compound; symmetry; functional; uniaxial magnetocrystalline anisotropy constant Ku (positive for easy axis) [MJ/m³]; μ_orb of the most magnetic element [μB]; VRH Poisson's ratio; speed of sound (longitudinal, polycrystalline) [km/s]; S-wave velocity of the polycrystalline material [km/s]; Debye temperature derived from elastic moduli [K]
Fe2Pd3Ni3; Pmmm; DFT (LDA); 0.335; 0.063; 0.314; 5.866; 3.053; 444.5